Simulation summary

1. LaPdCu₄ (P-6m2, hexagonal): DFT (r2SCAN) 5d-projected electron count per La site in the occupied bands 2.3, DOS-weighted average of E − EF over occupied La 5d states -2.96 eV, 4f-projected electron count per La site in the occupied bands 0.2, DOS-weighted average of E − EF over occupied La 4f states -2.70 eV, 4d-projected electron count per Pd site in the occupied bands 9.3, DOS-weighted average of E − EF over occupied Pd 4d states -3.51 eV
2. Na₃VSe₄ (P-43m, cubic): r²SCAN+rVV10 V–Se nearest-neighbor distance 2.29 Å, Na–Se nearest-neighbor distance 2.87 Å
3. Hf4Zr5 (I4/mmm): DFT (r2SCAN) reflectivity for light of wavelength 450 nm 48 %, reflectivity for light of wavelength 550 nm 52 %, reflectivity for light of wavelength 633 nm 57 %, reflectivity for light of wavelength 650 nm 59 %
4. HfCu4Al (F-43m): DFT (r2SCAN) (remark: metallic, and in good metals electrons carry most of the heat) electronic thermal conductivity LσT at 300 K (Wiedemann–Franz) 27 W/mK, ratio of bulk to shear moduli (K/G) 2.69, compressional wave velocity 4.98 km s⁻¹, S-wave velocity VS 2.48 km s⁻¹, Debye-averaged speed of sound 2.78 km s⁻¹, Debye temp. 347 K, glass limit of κ_lat 0.97 W/mK
5. yttrium oxysulphide (P6₃/mmc, hexagonal): r²SCAN + SOC valence-band spin splitting 0.00 meV, linear spin-splitting coefficient for holes 0.00 eV Å, CB spin splitting 0.00 meV, conduction-band spin-splitting constant α 0.00 eV Å
6. CsK₂VF₆ (P2₁/c, monoclinic): r²SCAN+U 5p-projected electron count per Cs site in the occupied bands 5.9, VBM-referenced center of mass of the occupied Cs 5p partial DOS -8.21 eV, 3p-projected electron count per K site in the occupied bands 6.0, VBM-referenced center of mass of the occupied K 3p partial DOS -13.04 eV, 3d-projected electron count per V site in the occupied bands 2.9, VBM-referenced center of mass of the occupied V 3d partial DOS -2.31 eV
7. Zn₃Al₂ (P2₁/m, monoclinic): DFT (r2SCAN) K0 89 GPa
8. NpS₂Br₂ (C2/m, monoclinic): r²SCAN+rVV10 avg. Bader charge (Np) 2.03 e, avg. Bader charge (S) -0.42 e, avg. Bader charge (Br) -0.59 e